Simulation summary

ZrZn2Ge2 (001) surface in Cmcm, film 7.6 angstroms in thickness | HSE06 | calculated VBM–CBM gap: 0.0 eV
Ba2TeH2 in I4/mmm | HSE06 | calculated VBM–CBM gap: 2.4 eV